Simulation summary

We ran r2SCAN on HfSiSe (P4/nmm) and found that its 300 K resistivity of 8-nm-wide square nanowires calculated with the r²SCAN functional is 35.8 μΩ cm.